{"compound": "CH2NH/Cu(111)", "method": "rev-vdW-DF2", "shortest bond from adsorbate N to surface Cu [Å]": 2.00, "C-H bond length within the adsorbate [Å]": 1.10, "C-N bond length within the adsorbate [Å]": 1.28, "N-H bond length within the adsorbate [Å]": 1.03}